{"compound": "Ti2CoO5", "space_group": "C2/c", "method": "r²SCAN+U", "quadrupole coupling size (Ti) [MHz]": 8.56, "highest NQR line (Ti) [MHz]": 1.76}
{"compound": "Na6Mg(SO4)4", "space_group": "P21/c", "method": "r²SCAN", "distance to the next valence band [eV]": 0.00}